Calculated properties

Compound & Space group & Theory & ΔEf [eV/atom] \\
\hline
ZrV2Ti3Ge2Si & Amm2 & r2SCAN & -0.56 \\
ordered MgP0.5Sb1.5 & Cmc2_1 & r2SCAN & -0.09 \\
NaLiCa2Br6 & R3 & r2SCAN & -2.20 \\
TiRu2Pt & P4/mmm & PET-OMat-S (machine-learned potential) & -0.47 \\